DFT results

ScSe2 [#2], 2D sheet, 3 layers by HISS+SOC => computed band gap 2.46 eV
RbCaF3 [#127], cesium-on-rubidium substitution, 1 in 6 by HSE => computed widest gap near the Fermi level 8.802 eV, computed gap between filled and empty levels 8.802 eV; vs experiment: undoped RbCaF3 (Pm-3m): band gap 10.9 eV